First-principles data

* monoclinic Li2CoGeO4 in Pc: r²SCAN magnetic moment 0.00 μ_B/atom
* monoclinic Rb3TaMn2As4 in Cm: r2SCAN+rVV10 magnetic moment 0.00 μ_B/atom